Within r²SCAN+rVV10, RhTeI (C2/m, monoclinic) is found to have a computed lowest direct energy gap with spin–orbit effects of 0.68 eV.
Within r²SCAN+rVV10, AuGa5Te8 (P-42m) is found to have a computed lowest direct energy gap with spin–orbit effects of 0.42 eV.
intermetallic K₄HgBi₂ (R3̄m, rhombohedral) was studied in r²SCAN+rVV10, where its computed lowest direct energy gap with spin–orbit effects equals 0.35 eV.
Within r²SCAN+rVV10, Sr2ZnSnSe5 (Cmc21) is found to have a computed lowest direct energy gap with spin–orbit effects of 0.21 eV.
Within DFT-r2SCAN, CaBiO₂Br (P2₁/m, monoclinic) is found to have a computed lowest direct energy gap with spin–orbit effects of 3.90 eV.
double perovskite Cs₂CuSbBr₆ was studied in r²SCAN+rVV10, where its computed lowest direct energy gap with spin–orbit effects equals 1.58 eV.
Re₄Si₇ (rhenium silicide) (Cm, monoclinic) was studied in DFT-r2SCAN, where its computed lowest direct energy gap with spin–orbit effects equals 0.33 eV. When ReSi1.75 (alloy, triclinic, P1) is measured, the smallest direct gap is 0.36 eV (298 K, optical measurements).
K2SrPbCl6 (P21/c) was studied in r²SCAN+rVV10, where its computed lowest direct energy gap with spin–orbit effects equals 4.03 eV.
PbAl2O5 (Cmcm) was studied in DFT-r2SCAN, where its computed lowest direct energy gap with spin–orbit effects equals 2.32 eV.
Li₂TlGaO₄ (lithium thallium gallium oxide) (I4̄2m, tetragonal) was studied in DFT-r2SCAN, where its computed lowest direct energy gap with spin–orbit effects equals 1.61 eV.
Within DFT-r2SCAN, CuScSnSe3 (P21/m) is found to have a computed lowest direct energy gap with spin–orbit effects of 1.05 eV.
Within r²SCAN+rVV10, CsAuBr₂Cl (I4/mmm, tetragonal) is found to have a computed lowest direct energy gap with spin–orbit effects of 0.44 eV.
Ca₂PaNpO₈ (calcium protactinium neptunium oxide) (P2/m, monoclinic) was studied in DFT-r2SCAN, where its computed lowest direct energy gap with spin–orbit effects equals 0.99 eV.
CH₅NTeZn (Pbca, orthorhombic) was studied in r²SCAN+rVV10, where its computed lowest direct energy gap with spin–orbit effects equals 3.13 eV.
Within r²SCAN+rVV10, KHgScBr₆ (potassium mercury scandium bromide) (P3̄1c, trigonal) is found to have a computed lowest direct energy gap with spin–orbit effects of 2.45 eV.
Within r²SCAN+rVV10, WMo3Se4S4 (P3m1) is found to have a computed lowest direct energy gap with spin–orbit effects of 0.44 eV.